DFT results

Formula & System & Theory & Remark & Minimum He ion energy needed to transfer the threshold recoil energy [eV] & Minimum Ne ion energy needed to transfer the threshold recoil energy [eV] & Minimum Ar ion energy needed to transfer the threshold recoil energy [eV] & Minimum Kr ion energy needed to transfer the threshold recoil energy [eV] & Minimum Xe ion energy needed to transfer the threshold recoil energy [eV] & Critical electron-beam energy for recoil ejection [keV] \\
\hline
initially bare Si(100), with buckled dimers (p(2×2)), then modified (added F: 13.5 per nm²) & recoil ejection of F from the surface, kick along the outward normal to the F atom, which has 1 F-Si bond to the surface and is outermost, 1.18 nm² cell at 0 K & r²SCAN molecular dynamics & this method missed its lab check on differences between elements' cohesive energies; from the kinematics of one elastic head-on hit from behind, so not a sputtering threshold & 12.9 & 7.43 & 8.50 & 12.3 & 16.8 & 60.7 \\